- Na2H(OH) [P21/m]: r²SCAN+rVV10 ΔEf -0.98 eV per atom
- strontium thorium nitride (SrThN₂) [R-3m]: r2SCAN meta-GGA ΔEf -1.53 eV per atom